Simulation summary

With GGA-PBEsol, we obtain for hexagonal Mn$_2$SbN [P-6m2, No. 187] (remark: not the ground state) a magnetization M of 0.9 μB/atom.

Calculations on CoAu6In2 [C2/m] with OFR2 yield a magnetization M of 0.2 μB/atom.

Calculations on trigonal NbZrVS$_6$ [P3m1, No. 156] with r2SCAN+rVV10 yield a magnetization M of 0.1 μB/atom.

Calculations on orthorhombic FePdB$_2$ [Imma, No. 74] (FM ordering) with LDA yield a magnetization M of 0.2 μB/atom.

With HSE03, we obtain for orthorhombic Mn$_5$Sn$_6$ [Immm, No. 71] (at the lattice parameters of Mn$_5$Ga$_6$) a magnetization M of 1.2 μB/atom.

Calculations on Sr2CaRuO6 [I4/m] (-1.6% biaxial strain in the (001) plane) with r²SCAN yield a magnetization M of 0.2 μB/atom.

With GGA-PBEsol, we obtain for PdRuF6 [P-3] a magnetization M of 0.1 μB/atom.

With r²SCAN, we obtain for cubic SrVO$_3$ (shear strain of +4.5% between the [110] and [001] directions) a magnetization M of 0.2 μB/atom.

With PBEsol+SOC, we obtain for Fe5Pt4Mn [P4/mmm] a magnetization M of 1.9 μB/atom.

With GGA-PBEsol, we obtain for Fe2PtAl3 [P4/mmm] (-2% uniaxial strain along [100]) a magnetization M of 0.1 μB/atom.

Calculations on Co3Al2Si [P4/mmm] (spins alternating (100) planes) with GGA-PBEsol yield a magnetization M of 0.0 μB/atom.

Calculations on RuInF6 [R-3m] with HSE (remark: not the ground state) yield a magnetization M of 0.4 μB/atom.

With r²SCAN, we obtain for tetragonal Mg$_3$Co$_4$Ga [P4/mmm, No. 123] (at the lattice parameters of Mg$_3$Rh$_4$Ga) (remark: doubtful: the cells may be in different spin or electronic states, so their differences needn't come from the stated change) a magnetization M of 0.7 μB/atom.

With r2SCAN+D3(BJ), we obtain for Zr2TiVS8 [P-3m1] (at 1 GPa) a magnetization M of 0.1 μB/atom.

With GGA-PBEsol, we obtain for PtMn [P4/mmm] (+3% biaxial strain in the (100) plane, other dimensions held) a magnetization M of 0.0 μB/atom.

Calculations on monoclinic C2MnN2S2 [C2/m] (↑↑↓ spin order) with r2SCAN+D3(BJ) yield a magnetization M of 0.2 μB/atom.